r2SCAN predicts that an O atom (bonded to 1 In and 2 Ga; 3.17 Å from the defect) at an O vacancy (charge +2; the missing O was bonded to 1 In and 2 Ga; nearest metals Ga at 1.9 Å, Ga at 2.3 Å, In at 2.5 Å, In at 3.0 Å and Ga at 3.2 Å) in amorphous multicomponent oxide with In, Ga and Zn cations in a mole ratio of 2:3:1 (remark: not checked against measurements; a learned potential made the glass; without the cell's charged background, about 0.2 eV higher per unit of positive charge; with the core hole its sign may differ) has an initial-state O 1s binding energy relative to the average for oxygen in the defect-free film of 0.07 eV and an O 1s BE shift (initial state only, same atom, defective minus pristine) of 0.13 eV.
HSE06 at r2SCAN's lattice predicts that a N monovacancy neighboring a S substitutional on N (V_N–S_N) in gallium(III) nitride (charge 0, Cs symmetry, local vibrational mode: the 3rd highest of 3, in a phonon gap) (remark: its lab check passed, but had no case like this; the structure may be metastable in r2SCAN) has a mode frequency (harmonic) of 352 cm⁻¹.